DFT results

DFT-PBEsol run on YScAlN3 (I4mm, no. 107), at 9 GPa (remark: doubtful: the gap is so narrow that the bands may be crossed or inverted) finished: calculated minimum direct band gap = 0.275 eV
DFT-PBE run on Cu2GaAlO4 (P-3m1), +2% uniaxial strain along [0001] finished: calculated minimum direct band gap = 2.031 eV
hybrid DFT (HSE06) run on Al4SbAs3 (P-43m), +3% uniaxial strain along [001], other dimensions held finished: calculated minimum direct band gap = 1.331 eV
rev-vdW-DF2 run on MoSeTe (P-6m2, no. 187), +0.75% biaxial strain in the (0001) plane finished: calculated minimum direct band gap = 0.987 eV
PBE0@PBE run on sinoite (Si2N2O), +1% biaxial strain in the (001) plane finished: calculated minimum direct band gap = 7.002 eV
DFT-PBE run on GeSi2N4 (Pm, no. 6) finished: calculated minimum direct band gap = 3.556 eV
HSE06@PBE run on Cd6S4TeSe (R3, no. 146) finished: calculated minimum direct band gap = 1.615 eV
hybrid DFT (HSE06) run on Y2ScInN4 (I-4m2, no. 119), +4.5% biaxial strain in the (001) plane finished: calculated minimum direct band gap = 1.850 eV
HSE06@PBE run on LaAgOS (P4/nmm) finished: calculated minimum direct band gap = 2.513 eV
mBJ run on HfPtSe4 (P2/m, no. 10) (remark: doubtful) finished: calculated minimum direct band gap = 0.920 eV
DFT-PBEsol run on Li2TaNbO6 (R3, no. 146) finished: calculated minimum direct band gap = 3.556 eV
vdW-DF-cx run on Cd3HgZn2Se6 (P3m1) (remark: doubtful: the gap is so narrow that the bands may be crossed or inverted) finished: calculated minimum direct band gap = 0.077 eV